First-principles data

compound	space group	theory	result
monoclinic Pt₃PdGeSi₃	Pm	DFT-PBEsol	DOS within ~0.4 eV of E_F 0.254 states/eV per atom
trigonal AlInI₆O₁₈	P3	HSE06@PBE	theoretical E_g 4.7 eV